A two-dimensional crystal of Br4 Cr4 O1 S3 (+2% in-plane biaxial strain) was studied in HSE03, where its net moment equals 1.00 μB/atom.

Within PBE, Al2 Ni1 Ti1 in No. 139 ([001] axis strained by +4.5%, remaining dimensions unchanged) is found to have a net moment of 0.31 μB/atom.